{"formula": "Th3SiP8O28", "sg": "P1", "xc": "r2SCAN", "magnetization M [μB per atom]": 0.00}